DFT results

| Formula | System | Method | Remark | Result |
|---|---|---|---|---|
| a-In–Ga–Zn–O with cation ratio In:Ga:Zn = 10:1:1 | O atom (bonded to 5 In; to 4 In without the defect; 3.07 Å from the defect) at an O vacancy (charge 0; the missing O was bonded to 3 In; nearest metals In at 1.3 Å, In at 1.9 Å, In at 2.5 Å, In at 3.6 Å and In at 3.6 Å) | DFT-r2SCAN | such values missed their lab check; a learned potential made the glass; includes a lasting rearrangement of the glass | nuclear quadrupole coupling constant C_Q of ¹⁷O -1.29 MHz; EFG tensor asymmetry 0.88 |
| a-In–Ga–Zn–O with cation ratio In:Ga:Zn = 1:1:2 | O atom (bonded to 1 In and 2 Ga; to 1 In, 1 Ga and 1 Zn without the defect; 3.60 Å from the defect) at an O vacancy (charge +2; the missing O was bonded to 2 Ga and 1 Zn; nearest metals Ga at 1.7 Å, Zn at 1.9 Å, Ga at 1.9 Å, Zn at 3.3 Å and In at 3.3 Å) | HSE06 on r2SCAN geometries | such values missed their lab check; a learned potential made the glass; the structure isn't a minimum in HSE06; includes a lasting rearrangement of the glass | nuclear quadrupole coupling constant C_Q of ¹⁷O 3.68 MHz |
| low-density a-InGaZnO4 model with ρ = 5.53 g·cm⁻³ | O atom (bonded to 1 In, 1 Ga and 1 Zn; 3.38 Å from the defect) at interstitial H (charge +1; as a hydroxyl; nearest metals Ga at 2.3 Å, Zn at 2.6 Å, Zn at 2.7 Å, Ga at 2.9 Å and In at 3.1 Å) | HSE06 on r2SCAN geometries | such values missed their lab check; a learned potential made the glass | nuclear quadrupole coupling constant C_Q of ¹⁷O 4.72 MHz |
| amorphous In-Zn oxide (In:Zn = 2:1) | O atom (bonded to 3 In and 1 Zn at 2.06 to 2.17 Å), defect-free, quenched sample 1 | DFT-r2SCAN | such values missed their lab check; a learned potential made the glass | nuclear quadrupole coupling constant C_Q of ¹⁷O 0.92 MHz; EFG tensor asymmetry 0.60 |
| amorphous InGaO_x (In/Ga = 3/1) | O atom (bonded to 2 In and 1 Ga; to 3 In and 1 Ga without the defect; 2.84 Å from the defect) at interstitial H (charge +1; as a hydroxyl; nearest metals In at 2.7 Å, In at 2.8 Å, In at 2.8 Å, In at 3.0 Å and In at 3.0 Å) | LAK on r2SCAN geometries | such values missed their lab check; a learned potential made the glass; includes a lasting rearrangement of the glass | nuclear quadrupole coupling constant C_Q of ¹⁷O 4.56 MHz |
| a-In–Ga–Zn–O with cation ratio In:Ga:Zn = 5:1:3 | O atom (bonded to 2 In and 2 Zn; 2.65 Å from the defect) at interstitial H (charge +1; as a hydroxyl; nearest metals Zn at 2.3 Å, In at 2.6 Å, In at 2.7 Å, In at 2.8 Å and In at 2.9 Å) | HSE06 on r2SCAN geometries | such values missed their lab check; a learned potential made the glass; the sign means little, as η is near 1 | nuclear quadrupole coupling constant C_Q of ¹⁷O 2.82 MHz |
| a-In–Ga–Zn–O with cation ratio In:Ga:Zn = 5:1:6 | O atom (bonded to 4 In; 3.67 Å from the defect) at interstitial H (charge +1; as a hydroxyl; nearest metals Zn at 2.6 Å, Zn at 2.6 Å, In at 2.6 Å, Zn at 2.8 Å and Zn at 2.8 Å) | LAK on r2SCAN geometries | such values missed their lab check; a learned potential made the glass; includes a lasting rearrangement of the glass | nuclear quadrupole coupling constant C_Q of ¹⁷O -2.23 MHz |
| a-In–Ga–Zn–O with cation ratio In:Ga:Zn = 1:2:1 | O atom (bonded to 1 In, 1 Ga and 2 Zn; 3.47 Å from the defect) at interstitial H (charge -1; as a hydroxyl; nearest metals Ga at 2.5 Å, Ga at 2.6 Å, Zn at 2.6 Å, In at 2.8 Å and Ga at 2.8 Å) | HSE06 on r2SCAN geometries | such values missed their lab check; a learned potential made the glass; it may ionize in a larger cell; metals trap two of the electrons, and in HSE06 such forms are almost never as stable as charge +1 | nuclear quadrupole coupling constant C_Q of ¹⁷O 2.36 MHz |
| amorphous Ga-Zn oxide (Ga:Zn = 2:1) | O atom (bonded to 3 Ga; 2.91 Å from the defect) at an O vacancy (charge 0; the missing O was bonded to 3 Ga; nearest metals Ga at 1.4 Å, Ga at 1.6 Å, Ga at 2.3 Å, Ga at 3.4 Å and Zn at 3.4 Å) | LAK on r2SCAN geometries | such values missed their lab check; a learned potential made the glass | nuclear quadrupole coupling constant C_Q of ¹⁷O 4.83 MHz |
| amorphous In-Zn oxide (In:Zn = 1:3) | O atom (bonded to 2 In and 2 Zn; to 1 In and 3 Zn without the defect; 2.62 Å from the defect) at an O vacancy (charge +2; the missing O was bonded to 2 In and 2 Zn; nearest metals In at 2.2 Å, Zn at 2.5 Å, Zn at 2.5 Å, In at 2.7 Å and In at 3.2 Å) | DFT-r2SCAN | such values missed their lab check; a learned potential made the glass | nuclear quadrupole coupling constant C_Q of ¹⁷O 3.50 MHz; EFG tensor asymmetry 0.39 |
| a-In–Ga–Zn–O with cation ratio In:Ga:Zn = 1:3:6 | O atom (bonded to 1 Ga and 2 Zn; 2.92 Å from the defect) at an O vacancy (charge 0; the missing O was bonded to 1 Ga and 3 Zn; nearest metals Zn at 1.4 Å, Zn at 1.6 Å, Zn at 2.0 Å, Ga at 2.5 Å and Zn at 2.9 Å) | LAK on r2SCAN geometries | such values missed their lab check; a learned potential made the glass | nuclear quadrupole coupling constant C_Q of ¹⁷O 5.11 MHz |
| amorphous In-Ga-Zn oxide (In:Ga:Zn = 3:2:1) | O atom (bonded to 4 In; 3.21 Å from the defect) at an O vacancy holding two H (charge 0; as two H on metals; the missing O was bonded to 2 In, 1 Ga and 1 Zn; nearest metals Zn at 1.9 Å, Ga at 2.1 Å, In at 2.5 Å, In at 3.1 Å and In at 3.6 Å) | LAK on r2SCAN geometries | such values missed their lab check; a learned potential made the glass | nuclear quadrupole coupling constant C_Q of ¹⁷O 2.20 MHz |
| amorphous InZnO_x (In/Zn = 1/1) | O atom (bonded to 1 In and 4 Zn at 1.94 to 2.36 Å), melt-quench model no. 3, without defects | LAK on r2SCAN geometries | such values missed their lab check; a learned potential made the glass | nuclear quadrupole coupling constant C_Q of ¹⁷O 3.04 MHz |
| a-In–Ga–Zn–O with cation ratio In:Ga:Zn = 2:1:1 | O atom (bonded to 1 Ga and 2 Zn; 3.38 Å from the defect) at an O vacancy holding one H (charge -1; as H on metal; the missing O was bonded to 1 In and 2 Ga; nearest metals Ga at 1.9 Å, In at 2.0 Å, Ga at 2.7 Å, Zn at 3.1 Å and Zn at 3.3 Å) | HSE06 on r2SCAN geometries | such values missed their lab check; a learned potential made the glass; it may ionize in a larger cell; metals trap two of the electrons, and in HSE06 such forms are almost never as stable as charge +1 | nuclear quadrupole coupling constant C_Q of ¹⁷O 5.00 MHz |
| a-In–Ga–Zn–O with cation ratio In:Ga:Zn = 2:2:1 | O atom (bonded to 1 In and 2 Ga; 2.88 Å from the defect) at interstitial H (charge +1; as a hydroxyl; nearest metals Ga at 2.4 Å, Ga at 2.4 Å, In at 2.9 Å, In at 3.1 Å and Ga at 3.1 Å) | LAK on r2SCAN geometries | such values missed their lab check; a learned potential made the glass | nuclear quadrupole coupling constant C_Q of ¹⁷O 5.87 MHz |
| a-In–Ga–Zn–O with cation ratio In:Ga:Zn = 4:2:3 | O atom (bonded to 2 Ga and 1 Zn; 3.23 Å from the defect) at an O vacancy holding one H (charge +1; as H on metal; the missing O was bonded to 1 In, 1 Ga and 1 Zn; nearest metals Ga at 1.9 Å, Zn at 2.3 Å, In at 2.6 Å, Zn at 3.0 Å and In at 3.5 Å) | LAK on r2SCAN geometries | such values missed their lab check; a learned potential made the glass | nuclear quadrupole coupling constant C_Q of ¹⁷O 4.17 MHz |